First-principles data

ZnPbMgS3 (Imm2), at 6 gigapascals by DFT-PBE → volume 19.2 Å³/atom
AlCoTa (Cmmm), at 1.5 gigapascals by MACE-MPA-0 (machine-learned potential) (remark: doubtful: it relaxed to a cell whose proportions differ from the given one's by over 8%) → volume 14.1 Å³/atom